Task: estimate the r²SCAN result for Au2Ho2Sn (space group P4_2/mnm).
Answer: n(Ho 5d) per atom summed over filled states 2.2, occupied Ho 5d band center relative to the Fermi level -2.93 eV, n(Au 5d) per atom summed over filled states 9.5, occupied Au 5d band center relative to the Fermi level -5.39 eV, n(Sn 5s) per atom summed over filled states 1.5 and occupied Sn 5s band center relative to the Fermi level -7.54 eV

Q: What does r²SCAN give for Pd3RhSn4Sr2 (space group P-4m2)?
A: The (ρλ)_max (worst transport axis) is 38.0 ×10⁻¹⁶ Ω m².

Q: What does r²SCAN give for O5SeTa (space group P1)?
A: The Bader partial charge averaged over Ta sites is 3.00 e, the Bader partial charge averaged over Se sites is 2.62 e and the Bader partial charge averaged over O sites is -1.13 e.

Task: estimate the r²SCAN result for CEu2O7V (space group P-1).
Answer: average volume per atom 13 Å³ per atom

Task: estimate the r²SCAN result for Ca4SiBi (space group C2/c).
Answer: average volume per atom 32 Å³ per atom

Task: estimate the r2SCAN+U result for CrO(PO4) (space group Pnma).
Answer: mean Bader basin volume V_Bader of Cr 6.8 Å^3, mean Bader basin volume V_Bader of P 2.8 Å^3 and mean Bader basin volume V_Bader of O 14.9 Å^3

Task: estimate the r²SCAN result for BiO4Ru (space group Cmcm).
Answer: site-averaged Ru spin moment (incl. induced contributions) 2.21 μ_B

Task: estimate the r²SCAN result for CsReF8 (cesium octafluororhenate(VII)) (space group P4/nmm).
Answer: ∂E_g/∂p -1.3 meV/GPa, calculated V(dE_g/dV) 0.02 eV, calculated direct-gap volume deformation potential a_V -0.06 eV and K 15.4 GPa

Q: What does r²SCAN give for Pt4Rh5 (space group I4/mmm)?
A: The N_4d(E_F) of Rh in states/(eV·Rh atom) is 1.93 and the N_5d(E_F) of Pt in states/(eV·Pt atom) is 1.17.

Q: What does r²SCAN give for O7PuSi2Yb (space group C2)?
A: The density of states at the Fermi level with spin-orbit coupling is 0.92 per eV per atom.

Task: estimate the r²SCAN result for BaS3Sc2 (space group P-3m1).
Answer: Bader partial charge averaged over Ba sites 1.18 e, Bader partial charge averaged over Sc sites 1.70 e and Bader partial charge averaged over S sites -1.53 e

Task: estimate the r2SCAN+U result for BMg2O5Ti (space group Pbam).
Answer: average volume per atom 10 Å³ per atom

Q: What does r2SCAN+U give for HfMn2O6Sn (space group R3)?
A: The d_NN(Sn–O) is 2.04 Å, the d_NN(Hf–O) is 2.05 Å and the d_NN(Mn–O) is 2.11 Å.

Task: estimate the r2SCAN+rVV10 shifted to the HSE06 gap result for Ag(C4H4N2)(NO2) (space group C2/c).
Answer: direct absorption onset at α = 1 μm⁻¹ 2.95 eV, calculated energy difference ΔE (absorption onset minus band gap) 0.06 eV, direct absorption onset at α = 10 μm⁻¹ 4.84 eV, optical absorption coefficient for vertical transitions at a wavelength of 589 nm 0.00 per μm and η_max of an ideal 0.5 μm thick solar cell (direct transitions only) 4.7 %

Task: estimate the r²SCAN result for CrAl8 (space group I4/mmm).
Answer: enthalpy of formation 0.0 eV atom⁻¹

Task: estimate the r²SCAN result for GaLaPtZn2 (space group Imm2).
Answer: density of states at the Fermi level with spin-orbit coupling 0.64 per eV per atom